At the r2SCAN meta-GGA level, an In atom (bonded to 6 O; 2.55 Å from the defect) at interstitial H (charge +1; as a hydroxyl; nearest metals Ga at 2.4 Å, In at 2.6 Å, Ga at 2.7 Å, Ga at 2.7 Å and In at 3.2 Å) in amorphous InGaZnO_x (In/Ga/Zn molar ratio 3/2/1) (remark: such values missed their lab check, which had only other elements; a learned potential made the glass; the sign means little, as η is near 1) shows a quadrupole coupling C_Q of ¹¹⁵In of 226 MHz and a field-gradient asymmetry η of 0.97. According to HSE06 on r2SCAN geometries, an In atom (bonded to 5 O; 3.28 Å from the defect) at interstitial H (charge +1; as a hydroxyl; nearest metals Zn at 2.4 Å, In at 2.5 Å, Zn at 2.5 Å, In at 2.9 Å and Zn at 3.1 Å) in a-In-Zn-O (cation ratio In:Zn = 2:1) (remark: such values missed their lab check, which had only other elements; a learned potential made the glass) has a quadrupole coupling C_Q of ¹¹⁵In of 160 MHz. At the r2SCAN meta-GGA level, an In atom (bonded to 5 O; 3.91 Å from the defect) at interstitial H (charge -1; as H on metal; nearest metals In at 1.8 Å, In at 2.0 Å, Ga at 2.4 Å, Ga at 3.3 Å and Ga at 3.6 Å) in amorphous In-Ga oxide (In:Ga = 2:1) (remark: such values missed their lab check, which had only other elements; a learned potential made the glass; usually not the lowest form at this charge; the sign means little, as η is near 1) shows a quadrupole coupling C_Q of ¹¹⁵In of 267 MHz and a field-gradient asymmetry η of 0.99. At the r2SCAN with semicore states level, an In atom (bonded to 4 O at 2.00 to 2.13 Å) in a-In-Zn-O (cation ratio In:Zn = 5:1) (pristine, quenched model 4) (remark: such values missed their lab check, which had only other elements; a learned potential made the glass; the sign means little, as η is near 1) shows a quadrupole coupling C_Q of ¹¹⁵In of -220 MHz.